| crystal | space group | case | method | remark | isotropic ⁹¹Zr hyperfine coupling a [MHz] |
|---|---|---|---|---|---|
| monoclinic ZrO2 | P21/c | C on O's site next to Nb on Zr's site, charge 0, spin 1/2, on the O site with 4 Zr at a mean 2.21 Å, about C1 symmetry, nucleus: Zr with 6 O at 2.04 to 2.29 Å and 1 C at 2.38 Å, 2.38 Å from the atom with the most spin | PBEsol on HSE06 geometries | hardly checked against measurements for such a metal; this charge is never the stable one; the isotropic part is numerically unsure by about 3 MHz; the isotropic part lacks core polarization | -38.1 |